First-principles data

Y2 Zn1 Zr1 in P4/mmm | r2SCAN | electronic DOS at the Fermi energy: 0.70 per eV per atom
S3 Sr1 Ta1 in Pnma | r2SCAN | electronic DOS at the Fermi energy: 0.19 per eV per atom
Hf1 Ti1 Zn1 in P4/nmm | r2SCAN | electronic DOS at the Fermi energy: 0.88 per eV per atom
Sc3Rh2Si4 in C2/m | r2SCAN | electronic DOS at the Fermi energy: 0.52 per eV per atom
As1 La6 S2 Te3 in C2/m | r2SCAN+rVV10 | electronic DOS at the Fermi energy: 0.40 per eV per atom
CrFe2Rh5 in Pbam | r2SCAN | electronic DOS at the Fermi energy: 0.88 per eV per atom
Ir2 O7 Sc2 in Fd-3m | r2SCAN | electronic DOS at the Fermi energy: 0.23 per eV per atom
Pd3 Rh1 Zr8 in P4/mmm | r2SCAN | electronic DOS at the Fermi energy: 0.71 per eV per atom
Ti6ZnAl3 in P21/m | r2SCAN | electronic DOS at the Fermi energy: 0.42 per eV per atom
C3 Mo2 Sc1 Ti1 in Cm | r2SCAN | electronic DOS at the Fermi energy: 0.36 per eV per atom
Hf1 Si2 Zr3 in Fmm2 | r2SCAN | electronic DOS at the Fermi energy: 0.44 per eV per atom
Ba1 Mg3 Zn2 in C2/m | r2SCAN | electronic DOS at the Fermi energy: 0.61 per eV per atom
Ge2 In2 La1 in P-3m1 | r2SCAN | electronic DOS at the Fermi energy: 0.37 per eV per atom
Cu3 Pt2 Zn6 in P1 | r2SCAN | electronic DOS at the Fermi energy: 0.25 per eV per atom
Co7Al12 in P-1 | r2SCAN | electronic DOS at the Fermi energy: 0.32 per eV per atom
NbVPd14 in P4/mmm | r2SCAN | electronic DOS at the Fermi energy: 0.92 per eV per atom
Al2 B1 Pt6 in Fm-3m | r2SCAN | electronic DOS at the Fermi energy: 0.46 per eV per atom
Co2 Mg1 Nb1 in P4/mmm | r2SCAN | electronic DOS at the Fermi energy: 0.42 per eV per atom
C15 TaV$_2$ in Fd-3m | r2SCAN | electronic DOS at the Fermi energy: 1.72 per eV per atom
MgInBi in Pnma | r2SCAN+rVV10 | electronic DOS at the Fermi energy: 0.19 per eV per atom
Ir2 Mo1 Pt1 in Ama2 | r2SCAN | electronic DOS at the Fermi energy: 0.71 per eV per atom
Cu1 Hf2 Ir1 in P4/mmm | r2SCAN | electronic DOS at the Fermi energy: 0.70 per eV per atom
Rh5Si2B in Pbam | r2SCAN | electronic DOS at the Fermi energy: 0.38 per eV per atom
BaNiIr2 in R3m | r2SCAN | electronic DOS at the Fermi energy: 0.65 per eV per atom
Ga1 Ir2 Sn1 Sr1 in P4/nmm | r2SCAN | electronic DOS at the Fermi energy: 0.38 per eV per atom
Ba1 Te5 in Cmmm | r2SCAN+rVV10 | electronic DOS at the Fermi energy: 0.48 per eV per atom
Mg1 Ni1 P1 in P4/nmm | r2SCAN | electronic DOS at the Fermi energy: 0.49 per eV per atom
Ag4 Au4 Pd3 in Amm2 | r2SCAN | electronic DOS at the Fermi energy: 0.28 per eV per atom
La2ScNi3Ge4 in P-4m2 | r2SCAN | electronic DOS at the Fermi energy: 0.50 per eV per atom
ScTi2Al3 in Imma | r2SCAN | electronic DOS at the Fermi energy: 0.58 per eV per atom
Ag2 Ca3 In1 in P4/mmm | r2SCAN | electronic DOS at the Fermi energy: 0.58 per eV per atom
LaY3B24 in P4/mmm | r2SCAN | electronic DOS at the Fermi energy: 0.12 per eV per atom